DFT results

Calculations on rhombohedral Cr2LiAsO6 (space group R3) with r2SCAN+U yield a net magnetic moment μ of 0.6 Bohr magnetons per atom.